Computed values

In$_3$Al$_3$As$_2$N$_3$Sb (Cm)
functional: r²SCAN
remark: doubtful: the cell and its end members may not have kept one structure
In$_3$Al$_3$As$_5$Sb–In$_3$Al$_3$N$_5$Sb mixing energy (Cm endmembers as reference): 166.0 meV atom⁻¹